First-principles data

[r2SCAN on HSE06 geometries] bixbyite In₂O₃, germanium-nitrogen pair (GeIn–NO), charge +3, spin 1/2, on the In site with 6 O at a mean 2.19 Å, about C1 symmetry, nucleus: In with 6 O at 2.11 to 2.30 Å, 3.21 Å from the atom with the most spin (remark: the isotropic part lacks core polarization): ¹¹⁵In isotropic hyperfine constant = 79.1 MHz, axial component of the ¹¹⁵In hyperfine tensor, (A∥ − a_iso)/2 = 7.24 MHz
[r2SCAN+rVV10] a free-standing (100) film of 6 cation layers cut from polar orthorhombic (Pca21) HfO2, polar axis c, with 2 HCl taken up on each face per 25 Å² cell (remark: not checked against measurements): CN_eff (cation layer 1 from the surface, two-face average) = 6.5, CN_eff (cation layer 2 from the surface, two-face average) = 6.7, CN_eff (cation layer 3 from the surface, two-face average) = 6.7
[DFT-HSE06] substitutional defect Si_Ga in an unsupported GaSe sheet one monolayer thick (remark: a lower bound, as the guest's own compounds aren't counted; not checked against measurements): neutral defect formation energy (Ga-rich, Si from diamond-structure Si) = 2.21 eV, neutral defect formation energy (Se-rich, Si from diamond-structure Si) = 0.79 eV
[rev-vdW-DF2] SiH₃SiH₂ adsorbate on a tetragonal MoSi₂(112) slab with Si termination and a pre-existing O adlayer of 7.3 atoms nm⁻², lateral cell area: 1.24 nm² (remark: the surface itself rearranges; the layer rearranges into a lower form than its reference; the layer has a lower arrangement that the search missed; may include a further rebuilding of the surface): net Bader charge of the adsorbate = 0.05 e, change in surface work function after adsorption = -0.05 eV, ω_max of the adsorbate (harmonic) = 2175 cm^-1
[RPBE//rev-vdW-DF2] surface-bound Al(CH₃) on the (111) facet of copper, lateral cell area: 0.9 nm² (remark: not checked against measurements): E_f per adsorbate at 1.1 nm⁻² (average, referenced to Al(s), CH₄(g) and H₂(g)) = 0.22 eV, E_f per adsorbate at 4.4 nm⁻² (average, referenced to Al(s), CH₄(g) and H₂(g)) = 0.25 eV, E_f per adsorbate at 6.7 nm⁻² (average, referenced to Al(s), CH₄(g) and H₂(g)) = 0.29 eV, E_f per adsorbate at 7.8 nm⁻² (average, referenced to Al(s), CH₄(g) and H₂(g)) = 0.38 eV, E_f per adsorbate at 8.9 nm⁻² (average, referenced to Al(s), CH₄(g) and H₂(g)) = 0.58 eV, E_f per adsorbate at 10.0 nm⁻² (average, referenced to Al(s), CH₄(g) and H₂(g)) = 0.70 eV
[LAK on r2SCAN geometries] a-InGaZnO (In:Ga:Zn = 3:1:1), In atom (bonded to 5 O; 3.52 Å from the defect) at an O vacancy (charge +2; the missing O was bonded to 3 In; nearest metals In at 2.6 Å, In at 2.6 Å, In at 2.7 Å, In at 3.1 Å and In at 3.5 Å) (remark: such values missed their lab check, which had only other elements; a learned potential made the glass): nuclear quadrupole interaction constant C_Q(¹¹⁵In) = -166 MHz
[r2SCAN+rVV10] low-cristobalite SiO₂ (101) facet terminated by single silanols at 4.9/nm², surface O atom (bonded to Si, and to Zr of the adsorbate; 0.3 Å below the adsorbate-free surface's top heavy atom) beside the adsorbed product of the step O-ZrCl3* + NH3 → O-ZrCl2(NH2)* + HCl (earlier: ZrCl4 binds at O-H and loses Cl as HCl), adsorption density 0.61 nm⁻² (remark: the product may have lower forms): O–Si bond length = 1.62 angstrom, O–Zr(ads) bond length = 1.94 angstrom
[r2SCAN+rVV10//rev-vdW-DF2] ScHBr₂(a) → ScBr₂(a) + H(a) on Al₃Sc(111)-Al/Sc (remark: the same calculation in rev-vdW-DF2 missed its lab check): intrinsic activation energy of the surface step, from the adsorbed reactant = 0.20 eV
[DFT-PBEsol] single adatom of Ir on a one-layer-thick WSe₂ sheet, unreacted on the surface (remark: the same calculation in r2SCAN+rVV10 missed its lab check): Eb = E_slab + E_atom − E_slab+atom = 3.45 eV
[r2SCAN+rVV10] one Au atom on a free-standing octahedral (1T) SnS₂ monolayer missing one S atom from its upper face, adsorption site on approach from below: N↑ − N↓ = 1 μ_B
[r2SCAN+rVV10] polar orthorhombic (Pca21) ZrO2 with La on 6.25% of the cation sites and Nb on 6.25% of the cation sites, stress-free, one quasi-random Zr28La2Nb2O64 cell, uniform polarization reversal through the tetragonal structure: volume per cation at the transition state = 34.67 Å3, theoretical electronic band gap (at the transition state) = 3.8 eV
[r2SCAN + Landauer transport] fcc Ir(111) / 1 atomic plane of bcc Ta(110) / fcc Ir(111) junction, lowest layer named first, shared in-plane supercell holding 6:5:6 surface cells, peak strain 0.9%, angle between close-packed rows across the lower interface 19°, across the upper 19°, metal on both sides oriented alike (remark: this method missed its lab check on sharp joins of pure metals; an idealized interface): specific resistance = 0.995 fΩ m², mean electron reflection probability = 65.4 %, Landauer–Büttiker conductance per unit area = 0.6567 ×10¹⁵ S/m²